| compound | case | functional | Pd–OH Wiberg bond index (min) | largest Wiberg index between palladium and any coordinated OH⁻ | Pd–OH2 Wiberg bond index |
|---|---|---|---|---|---|
| aqueous [Pd(OH)5(H2O)]⁻ | octahedral, singlet | ωB97M-V/SMD//B3LYP-D4 with no outer waters | 0.43 | 0.59 | 0.21 |
| aqueous [Pd(OH)3(H2O)3]⁺ | octahedral, singlet | ωB97M-V/SMD//B3LYP-D4 with no outer waters | 0.62 | 0.63 | 0.22 |